Computed values

Q: What does SevenNet-0 (machine-learned potential) give for MgCu5 (P6/mmm)?
A: The shear modulus (Hill average) is 36.47 GPa, the Young's modulus (Hill average) is 98.67 GPa, the elastic constant C11 is 153.0 GPa, the elastic constant C12 is 83.05 GPa, the elastic constant C13 is 84.98 GPa and the elastic constant C33 is 202.1 GPa.

Task: estimate the SevenNet-0 (machine-learned potential) result for La₂PdCuGe₂ (P-6m2).
Answer: shear modulus (Hill average) 19.21 GPa, Young's modulus (Hill average) 53.11 GPa, elastic constant C11 122.7 GPa, elastic constant C12 82.74 GPa, elastic constant C13 58.13 GPa and elastic constant C33 75.29 GPa

Q: What does PBEsol give for B5P4Sb (Imm2)?
A: The shear modulus (Hill average) is 141.1 GPa, the Young's modulus (Hill average) is 323.9 GPa, the Poisson's ratio (Hill average) is 0.148, the Vickers hardness (empirical estimate) is 21.31 GPa and the longitudinal speed of sound in a polycrystal is 9.302 km/s.

Q: What does SevenNet-l3i5 (machine-learned potential) give for VTaMoRu (P4mm)?
A: The shear modulus (Hill average) is 57.64 GPa, the Young's modulus (Hill average) is 161.0 GPa, the elastic constant C11 is 325.0 GPa, the elastic constant C12 is 239.3 GPa, the elastic constant C13 is 215.7 GPa and the elastic constant C33 is 343.0 GPa.

Q: What does PET-OMat-S+D3(BJ) (machine-learned potential) give for CdHgSb₄S₈ (C2/m)?
A: The shear modulus (Hill average) is 15.29 GPa, the Young's modulus (Hill average) is 40.07 GPa, the highest zone-centre vibration of the computed cell is 328.5 cm⁻¹, the energy of mixing from HgSb2S4 and CdSb2S4 in the C2/m structure is 7.136 meV/atom and the Poisson's ratio (Hill average) is 0.310.

Q: What does PET-OMat-S (machine-learned potential) give for LaYIr₂B₂N₂ (P4mm)?
A: The shear modulus (Hill average) is 88.50 GPa, the Young's modulus (Hill average) is 230.9 GPa, the elastic constant C11 is 276.0 GPa, the elastic constant C12 is 157.5 GPa, the elastic constant C13 is 139.0 GPa and the elastic constant C33 is 352.9 GPa.

Q: What does PET-MAD-S 1.6 (machine-learned potential) give for Ta₂W₂Ru (C2/m)?
A: The shear modulus (Hill average) is 102.8 GPa, the Young's modulus (Hill average) is 266.0 GPa, the Poisson's ratio (Hill average) is 0.293, the longitudinal speed of sound in a polycrystal is 4.543 km/s, the transverse speed of sound in a polycrystal is 2.457 km/s and the elastic Debye temperature is 322.7 K.

Q: What does PBEsol give for CsRbIn2O4 (I-4)?
A: The shear modulus (Hill average) is 15.67 GPa, the Young's modulus (Hill average) is 42.30 GPa, the elastic constant C11 is 102.2 GPa, the elastic constant C12 is 36.89 GPa, the elastic constant C13 is 39.00 GPa and the elastic constant C33 is 40.86 GPa.

Task: estimate the HSE06 result for Ti₄GaGe (P-6m2).
Answer: shear modulus (Hill average) 80.51 GPa, Young's modulus (Hill average) 203.0 GPa, elastic constant C11 256.3 GPa, elastic constant C12 123.6 GPa, elastic constant C13 63.39 GPa and elastic constant C33 264.6 GPa

Task: estimate the PET-OMAD-S (machine-learned potential) result for BaMg₂AgSi (I4mm).
Answer: shear modulus (Hill average) 24.01 GPa, Young's modulus (Hill average) 60.73 GPa, elastic constant C11 76.74 GPa, elastic constant C12 21.69 GPa, elastic constant C13 30.55 GPa and elastic constant C33 68.02 GPa

Task: estimate the PET-OMAD-S (machine-learned potential) result for HfZrGe₂O₈ (I-4).
Answer: shear modulus (Hill average) 91.98 GPa, Young's modulus (Hill average) 242.6 GPa, highest zone-centre vibration of the computed cell 763.2 cm⁻¹, energy of mixing from ZrGeO4 and HfGeO4 in the I41/a structure 0.145 meV/atom, Poisson's ratio (Hill average) 0.319 and longitudinal speed of sound in a polycrystal 6.884 km/s

Q: What does PBEsol give for Mg₃BeS₄ (R-3m)?
A: The shear modulus (Hill average) is 42.17 GPa, the Young's modulus (Hill average) is 108.6 GPa, the elastic constant C11 is 136.2 GPa, the elastic constant C12 is 72.90 GPa and the elastic constant C13 is 43.91 GPa.

Task: estimate the PET-MAD-S 1.6 (machine-learned potential) result for Be₄CdZn₃S₈ (P3m1).
Answer: shear modulus (Hill average) 40.17 GPa, Young's modulus (Hill average) 103.2 GPa, elastic constant C11 129.9 GPa, elastic constant C12 53.88 GPa, elastic constant C13 42.71 GPa and elastic constant C33 187.3 GPa

Task: estimate the MACE-MPA-0 (machine-learned potential) result for Cd₂Hg₂SeTe₃ (P3m1).
Answer: shear modulus (Hill average) 12.18 GPa, Young's modulus (Hill average) 32.72 GPa, elastic constant C11 53.61 GPa, elastic constant C12 31.25 GPa, elastic constant C13 21.09 GPa and elastic constant C33 58.27 GPa

Q: What does PET-OMAD-S (machine-learned potential) give for Ti₅VC₃ (P31m) (remark: doubtful: the cell is unstable against strain in DFT)?
A: The shear modulus (Hill average) is 66.44 GPa, the Young's modulus (Hill average) is 172.7 GPa, the elastic constant C11 is 332.5 GPa, the elastic constant C12 is 78.17 GPa, the elastic constant C13 is 53.66 GPa and the elastic constant C33 is 269.6 GPa.

Task: estimate the PET-OMAD-S (machine-learned potential) result for ordered Sb₀.₅As₀.₅Bi₃ (R3m).
Answer: shear modulus (Hill average) 15.73 GPa, Young's modulus (Hill average) 41.12 GPa, Poisson's ratio (Hill average) 0.307, longitudinal speed of sound in a polycrystal 2.470 km/s, transverse speed of sound in a polycrystal 1.304 km/s and elastic Debye temperature 135.9 K

Q: What does PET-OMat-S (machine-learned potential) give for Mo2Ru3Cu2Rh (Amm2)?
A: The shear modulus (Hill average) is 88.78 GPa, the Young's modulus (Hill average) is 237.4 GPa, the Poisson's ratio (Hill average) is 0.337, the longitudinal speed of sound in a polycrystal is 5.754 km/s, the transverse speed of sound in a polycrystal is 2.853 km/s and the elastic Debye temperature is 397.5 K.

Q: What does PET-MAD-S 1.6 (machine-learned potential) give for Ti2VAu (P42/mmc)?
A: The shear modulus (Hill average) is 73.44 GPa, the Young's modulus (Hill average) is 188.7 GPa, the elastic constant C11 is 254.0 GPa, the elastic constant C12 is 86.02 GPa, the elastic constant C13 is 87.28 GPa and the elastic constant C33 is 286.0 GPa.

Task: estimate the PET-MAD-S 1.6 (machine-learned potential) result for BaZnAlSi₂ (I-4m2).
Answer: shear modulus (Hill average) 36.83 GPa, Young's modulus (Hill average) 92.46 GPa, elastic constant C11 103.7 GPa, elastic constant C12 52.46 GPa, elastic constant C13 45.31 GPa and elastic constant C33 79.85 GPa

Task: estimate the PET-MAD-S 1.6 (machine-learned potential) result for Ag₃Tl₃TeSe₅ (Cm).
Answer: shear modulus (Hill average) 20.05 GPa, Young's modulus (Hill average) 53.90 GPa, highest zone-centre vibration of the computed cell 151.5 cm⁻¹, energy of mixing from AgTlSe2 and AgTlTe2 in the R-3m structure 2.793 meV/atom, Poisson's ratio (Hill average) 0.344 and longitudinal speed of sound in a polycrystal 3.181 km/s

Q: What does PET-OMat-S (machine-learned potential) give for ordered ScTe₀.₅S₀.₅ (R3m)?
A: The shear modulus (Hill average) is 48.11 GPa, the Young's modulus (Hill average) is 120.3 GPa, the elastic constant C11 is 130.6 GPa, the elastic constant C12 is 41.82 GPa, the elastic constant C13 is 57.74 GPa and the elastic constant C33 is 153.1 GPa.

Task: estimate the PET-MAD-S 1.6 (machine-learned potential) result for CaSn₂ (P-3m1).
Answer: shear modulus (Hill average) 24.82 GPa, Young's modulus (Hill average) 62.44 GPa, elastic constant C11 88.77 GPa, elastic constant C12 30.81 GPa, elastic constant C13 22.85 GPa and elastic constant C33 63.24 GPa

Task: estimate the PET-OMat-S (machine-learned potential) result for Y₂ScAg (P4mm).
Answer: shear modulus (Hill average) 19.85 GPa, Young's modulus (Hill average) 52.16 GPa, elastic constant C11 68.34 GPa, elastic constant C12 31.14 GPa, elastic constant C13 41.79 GPa and elastic constant C33 54.17 GPa

Q: What does HSE06 give for Zn2PdNi (P4/mmm)?
A: The shear modulus (Hill average) is 71.38 GPa, the Young's modulus (Hill average) is 184.6 GPa, the elastic constant C11 is 229.7 GPa, the elastic constant C12 is 89.49 GPa, the elastic constant C13 is 123.5 GPa and the elastic constant C33 is 203.3 GPa.